{"formula": "a free-standing (100) film of 7 cation layers cut from monoclinic (P21/c) HfO2", "case": "bare", "xc": "r2SCAN on r2SCAN+rVV10 geometries", "remark": "not checked against measurements", "surface energy σ (mean of both faces) [J/m^2]": 2.18, "total energy relative to the bulk m-phase (P21/c) [meV per cation]": 529.8, "magnitude of the vacuum-level offset between the two faces [eV]": 0.23}